rVV10 gives SbPO2F6 in #2 a bulk modulus K of 14 GPa. PBEsol predicts that Mg2Cu3Si in R-3m has a bulk modulus K of 111 GPa. PBEsol predicts that Ti3GaN in P4/mbm has a bulk modulus K of 178 GPa. Stillinger-Weber (force field) predicts that ordered Cd0.6Zn0.4Se0.6S0.2Te0.2 in #8 has a bulk modulus K of 60 GPa. PET-OMAD-S (machine-learned potential) predicts that ZnPbPAs in #160 has a bulk modulus K of 53 GPa. PBEsol gives Ba4MgCdBi4 in Cm a bulk modulus K of 29 GPa. PBEsol gives ZrNiCuAl in #216 a bulk modulus K of 155 GPa. PBEsol predicts that ordered Ba0.5Sr0.5Zn2InGa in #38 has a bulk modulus K of 53 GPa. SevenNet-l3i5 (machine-learned potential) gives KRbCu2ZrTe4 in #3 a bulk modulus K of 21 GPa. PBEsol gives NaAlS2 in #160 a bulk modulus K of 63 GPa. PBEsol predicts that ZrWGeSi3 in #99 has a bulk modulus K of 170 GPa. PBEsol predicts that TaRh2B4 in #71 has a bulk modulus K of 321 GPa. HSE06 gives AlAu2Cu9 in #164 a bulk modulus K of 132 GPa. PET-OMAD-S (machine-learned potential) gives ScSe in #187 a bulk modulus K of 84 GPa. PBEsol predicts that ordered Mo0.5W0.5S3 in #85 (remark: doubtful: it relaxed to a cell whose proportions differ from the given one's by over 8%) has a bulk modulus K of 30 GPa. HSE06 predicts that CdB2TiO6 in #148 has a bulk modulus K of 151 GPa.